PbMoO4 (C2/c), neutral Mo vacancy, 24-atom cell, from the pure elements; PBE (remark: doubtful: it includes the strain energy of another functional's geometry); defect formation energy 14.36 eV